Formula; Space group; System; Functional; Remark; Result; lab value
t-HfO2; -; shear strain of +3% between the [001] and [100] directions; DFT (PBEsol); -; static k value 54.9; unstrained HfO2 (phase not stated): static permittivity = 25 (bulk value)
Nb3TiN4; P-6m2; -; DFT (PBE); -; mean atomic volume 10.7 A^3/atom; -
PdHgPb4; I422; uniaxial strain ∥ [001]: +2%, transverse dimensions constant; PET-OMat-S (machine-learned potential); -; "strain-induced change in total energy 3.053 meV/atom; tension-positive uniaxial stress 1.742 GPa"; -
RuCoNiSi6; Imm2; -; DFT (PBEsol); doubtful: it includes the strain energy of another functional's geometry; formation energy per atom -0.47 eV per atom; -
BaSrPt2As2; P-3m1; -3% uniaxial strain along [11-20]; PET-OMAD-S (machine-learned potential); -; "strain-induced change in total energy 4.467 meV/atom; tension-positive uniaxial stress -2.050 GPa"; -
TiMo3S8; P-6m2; -; GFN1-xTB (tight binding); doubtful: it relaxed to a cell whose proportions differ from the given one's by over 8%; "G_VRH 20.91 GPa; E_VRH 55.52 GPa; single-crystal elastic constant C11 143.7 GPa; single-crystal elastic constant C12 46.76 GPa; single-crystal elastic constant C13 13.32 GPa"; -
NaVO2; C2/m; -; WC; -; net magnetic moment μ 0.00 μ_B/atom; -
willemite-II Si3N4; -; -; SevenNet-l3i5 (machine-learned potential); -; "G_VRH 150.8 GPa; E_VRH 377.0 GPa; energy relative to the P63/m phase 93.41 meV/atom"; "Si3N4 (phase not stated): shear modulus = 123 GPa (ceramic, hot-pressed); Si3N4 (β, P63/m): Young's modulus = 310 GPa (ceramic, isotropic polycrystal)"
NbSbO5; Cc; -; SevenNet-l3i5 (machine-learned potential); -; formation energy per atom -1.90 eV per atom; -
ZrTiN2I2; Pmm2; -; optB88-vdW; -; calculated direct band gap 0.442 eV; -
ordered Cd0.5Hg0.5Te; R3m; -; DFT (PBEsol); -; mean atomic volume 34.4 A^3/atom; -
CoAlO3; R-3; -; DFT (PBEsol); -; mean atomic volume 8.5 A^3/atom; -